Calculated properties

Calculations on oxygen vacancy, amorphous InGaZnO₄, 270 K/ps cooling (168-atom model no. 5, E_F = E_CBM, chemical potential from ½O₂) with HISS (remark: a learned potential made the glass; not checked against measurements) yield a formation energy of the most favorable site in the 0 charge state of 2.37 eV.

Calculations on V_O in amorphous In-Zn-O (In:Zn = 5:1 at. ratio) (174-atom model no. 7, E_F = E_CBM, chemical potential from ½O₂) with DFT (r2SCAN) (remark: a learned potential made the glass; not checked against measurements; corrected for the glass's own relaxation) yield a formation energy of the most favorable site in the +2 charge state of 0.69 eV.

Calculations on H interstitial defect in amorphous Ga₂O₃ (180-atom model no. 5, E_F = E_CBM, chemical potential from ½H₂) with HISS (remark: a learned potential made the glass; not checked against measurements; includes a lasting rearrangement of the glass) yield a lowest formation energy over all sites for a hydroxyl next to two trapped electrons at charge -1 of -1.00 eV.

Calculations on oxygen vacancy in amorphous In–Ga–Zn–O (In:Ga:Zn = 4:1:1) (174-atom model no. 3, E_F = E_CBM, chemical potential from ½O₂) with DFT (r2SCAN) (remark: a learned potential made the glass; not checked against measurements; the neutral vacancy may ionise in a larger cell) yield a formation energy of the most favorable site in the 0 charge state of 2.72 eV.

With DFT (r2SCAN), we obtain for a-In₂O₃ containing one V_O (180-atom model no. 3, E_F = E_CBM, chemical potential from ½O₂) (remark: a learned potential made the glass; not checked against measurements) a formation energy of the most favorable site in the +2 charge state of 1.09 eV and a formation energy of the most favorable site in the 0 charge state of 2.39 eV.

With hybrid DFT (HSE06), we obtain for amorphous indium gallium zinc oxide (In:Ga:Zn = 10:1:1 in atomic ratio) with interstitial hydrogen (177-atom model no. 3, E_F = E_CBM, chemical potential from ½H₂) (remark: a learned potential made the glass; not checked against measurements) a formation energy of the most favorable site in the +1 charge state of -1.64 eV, a defect formation energy at the lowest-energy site (q = -1, only the hydride counted for q = -1) of 0.87 eV and a lowest formation energy over all sites for a hydroxyl next to two trapped electrons at charge -1 of 0.69 eV.

With DFT (r2SCAN), we obtain for interstitial H in amorphous Ga-Zn oxide (Ga:Zn = 1:5) (150-atom sample no. 5, Fermi level at the conduction band minimum, against ½H2) (remark: a learned potential made the glass; not checked against measurements; the trap may ionise in a larger cell; includes a lasting rearrangement of the glass) a lowest formation energy over all sites for a hydroxyl next to two trapped electrons at charge -1 of 0.13 eV.

Calculations on interstitial H in amorphous In-Ga oxide (In:Ga = 1:2) (180-atom sample no. 5, Fermi level at the conduction band minimum, against ½H2) with HSE06 (relaxed in HSE06) (remark: a learned potential made the glass; not checked against measurements; includes a lasting rearrangement of the glass) yield a lowest formation energy over all sites for a hydroxyl next to two trapped electrons at charge -1 of 0.08 eV.

With DD-PBE0, we obtain for amorphous indium gallium zinc oxide (In:Ga:Zn = 1:2:1 in atomic ratio) with interstitial hydrogen (171-atom model no. 6, E_F = E_CBM, chemical potential from ½H₂) (remark: a learned potential made the glass; not checked against measurements) a formation energy of the most favorable site in the +1 charge state of -0.35 eV and a defect formation energy at the lowest-energy site (q = -1, only the hydride counted for q = -1) of 0.28 eV.

With DFT (r2SCAN), we obtain for oxygen vacancy in amorphous In–Ga–Zn–O (In:Ga:Zn = 1:1:4) (156-atom model no. 3, E_F = E_CBM, chemical potential from ½O₂) (remark: a learned potential made the glass; not checked against measurements) a formation energy of the most favorable site in the +2 charge state of 2.21 eV and a formation energy of the most favorable site in the 0 charge state of 2.61 eV.

With HISS, we obtain for interstitial H in amorphous In-Ga-Zn oxide (In:Ga:Zn = 4:2:3) (168-atom sample no. 3, Fermi level at the conduction band minimum, against ½H2) (remark: a learned potential made the glass; not checked against measurements; includes a lasting rearrangement of the glass) a lowest formation energy over all sites for a hydroxyl next to two trapped electrons at charge -1 of -0.98 eV.

Calculations on interstitial H in non-crystalline Ga-Zn oxide of metal ratio Ga:Zn = 2:1 (168-atom model no. 5, E_F = E_CBM, chemical potential from ½H₂) with HISS (remark: a learned potential made the glass; not checked against measurements) yield a formation energy of the most favorable site in the +1 charge state of 0.25 eV and a defect formation energy at the lowest-energy site (q = -1, only the hydride counted for q = -1) of -1.08 eV.

With HSE06 (relaxed in HSE06), we obtain for V_O in amorphous In-Zn-O (In:Zn = 1:3 at. ratio) (153-atom model no. 5, E_F = E_CBM, chemical potential from ½O₂) (remark: a learned potential made the glass; not checked against measurements) a formation energy of the most favorable site in the +2 charge state of 2.12 eV and a formation energy of the most favorable site in the 0 charge state of 2.11 eV.

With HISS, we obtain for interstitial H in non-crystalline In-Ga oxide of metal ratio In:Ga = 2:1 (180-atom model no. 8, E_F = E_CBM, chemical potential from ½H₂) (remark: a learned potential made the glass; not checked against measurements; includes a lasting rearrangement of the glass) a lowest formation energy over all sites for a hydroxyl next to two trapped electrons at charge -1 of 0.26 eV.

With DD-PBE0, we obtain for oxygen vacancy in amorphous In–Ga–Zn–O (In:Ga:Zn = 1:3:6) (154-atom model no. 8, E_F = E_CBM, chemical potential from ½O₂) (remark: a learned potential made the glass; not checked against measurements) a formation energy of the most favorable site in the +2 charge state of 3.54 eV and a formation energy of the most favorable site in the 0 charge state of 2.64 eV.

With DFT (r2SCAN), we obtain for interstitial H in non-crystalline Ga-Zn oxide of metal ratio Ga:Zn = 5:1 (174-atom model no. 4, E_F = E_CBM, chemical potential from ½H₂) (remark: a learned potential made the glass; not checked against measurements) a formation energy of the most favorable site in the +1 charge state of -0.67 eV and a defect formation energy at the lowest-energy site (q = -1, only the hydride counted for q = -1) of 0.39 eV.